Simulation summary

Hf6C (P-31m, no. 162), (0001) facet | DFT-LDA | work function 4.53 eV
Mg2TiIr3 (Cmmm, no. 65), (110) facet | DFT (r2SCAN) | work function 4.08 eV
Pd4Te (Fdd2, no. 43), (100) facet | DFT (r2SCAN) | work function 4.76 eV
HfGe (Pnma, no. 62), (210) facet | DFT (PBEsol) | work function 4.21 eV
YB12 (Fm-3m, no. 225), (331) facet | r2SCAN+rVV10 | work function 3.96 eV [experimental value: YB12 (Fm-3m): work function 4.6 eV]
ZnAl3 (Pm-3m, no. 221), (210) facet | DFT (r2SCAN) | work function 4.28 eV
V6CoIr (Pm-3, no. 200), (312) facet | DFT (r2SCAN) | work function 3.99 eV
Mn3Si4 (I4/mmm, no. 139), (112) facet | DFT (r2SCAN) | work function 4.87 eV
Heusler YbAu2In, (331) facet | r2SCAN+rVV10 | work function 3.98 eV
Zr2AlN (P6_3/mmc, no. 194), (21-30) facet | DFT (PBEsol) | work function 3.20 eV
ScIrCu (Imma, no. 74), (103) facet | DFT (r2SCAN) | work function 4.03 eV
Th2Mg3Cd (P63/mmc), (21-30) surface | r2SCAN+rVV10 | work function 3.60 eV
ordered TiGe1.5Si0.5 (Pmma, no. 51), (001) facet | DFT (PBEsol) | work function 4.24 eV
Hf2NbC2 (C2/c, no. 15), (10-1) facet | DFT (r2SCAN) | work function 3.58 eV
FePd4 (I4/m, no. 87), (001) facet | DFT (r2SCAN) | work function 4.72 eV
Sc2GeSe (R-3m, no. 166), (10-14) facet | r2SCAN+rVV10 | work function 4.15 eV
MnMo17N36 (Cm, no. 8), (010) facet | DFT (r2SCAN) | work function 3.51 eV
Pt2Bi3Sb (P21), (100) surface | r2SCAN+rVV10 | work function 4.31 eV
Fe5Pd7 (P4/mmm, no. 123), (113) facet | DFT (r2SCAN) | work function 4.70 eV
UPt (Cmcm, no. 63), (112) facet | DFT (r2SCAN) | work function 3.22 eV
Ca2RhZn3 (R-3m, no. 166), (11-20) facet | DFT (r2SCAN) | work function 3.23 eV
BaAu2In2 (Pnma, no. 62), (302) facet | DFT (r2SCAN) | work function 3.47 eV
Sc5C (R-3m), (01-12) surface | DFT (r2SCAN) | work function 3.20 eV
Hf4PdCu (Cmmm, no. 65), (131) facet | DFT (r2SCAN) | work function 4.03 eV
LuNiSi2 (Cmcm, no. 63), (001) facet, no spin | DFT (r2SCAN) | work function 4.27 eV
La4N3 (C2/m), (001) surface | r2SCAN+rVV10 | work function 2.61 eV
Mn3As2 (C2/m, no. 12), (20-1) facet | DFT (r2SCAN) | work function 3.92 eV
ScZr2Sb (P4_2/mmc, no. 131), (112) facet | DFT (PBEsol) | work function 3.49 eV
bcc Co, (100) facet | DFT (r2SCAN) | work function 3.97 eV [experimental value: Co (P63/mmc): work function 5 eV (approximate mid-value of reported values)]
NbPdGe (Pnma, no. 62), (112) facet | DFT (r2SCAN) | work function 4.69 eV
Ti2C (R-3m), (10-17) surface | DFT (r2SCAN) | work function 3.60 eV
MnSiB (P2_1/m, no. 11), (001) facet | DFT (r2SCAN) | work function 4.47 eV